First-principles data

| formula | symmetry | system | theory | result |
|---|---|---|---|---|
| NbPt2 | Immm | biaxially strained by +1.6% in the (001) plane | WC | density of states within about 0.2 eV of the Fermi energy 0.597 states/eV per atom; mean Fermi speed 5.781 10⁵ m/s |
| AlRuGa | Pmmm | - | SOGGA | VRH Poisson's ratio 0.279; vL (polycrystal) 6.132 km s⁻¹; transverse acoustic velocity vT in polycrystalline form 3.397 km s⁻¹; Debye characteristic temperature from elastic data 443.4 K |
| Pb5S2Se3 | I4/mmm | biaxially strained by +1.5% in the (001) plane | HSE06 hybrid DFT | volume per atom 29.0 A^3/atom |
| Sr2Au | Fm-3m | - | DFT (PBEsol) | single-crystal elastic constant C44 1.89 GPa; VRH Poisson's ratio 0.391 |